DFT results

formula & symmetry & method & result \\
\hline
orthorhombic PdSc$_3$S & Cmcm, orthorhombic & DFT-r2SCAN & bulk modulus B$_0$ 91 GPa \\
tetragonal Cr$_2$N & I4$_1$/amd, tetragonal & DFT-r2SCAN & 3d-projected electron count per Cr site in the occupied bands 4.8; E$_F$-referenced center of mass of the occupied Cr 3d partial DOS -2.61 eV; 2p-projected electron count per N site in the occupied bands 4.2; E$_F$-referenced center of mass of the occupied N 2p partial DOS -6.03 eV \\